Calculated properties

interstitial H near the interface of monoclinic HfO2(001) on amorphous SiO2, 0.5 Å into the amorphous SiO2 from interface 1, bonded to 1 O at charge +1, bonded to 2 Hf at charge -1
functional: TASK
remark: one site in one model; a metastable level in HSE06; the H stays a proton, with its electrons on the stack's own atoms; its depth differs with its charge; the same calculation in HSE06 missed its lab check
0/-1 transition energy with respect to the valence-band top of monoclinic HfO2: 2.42 eV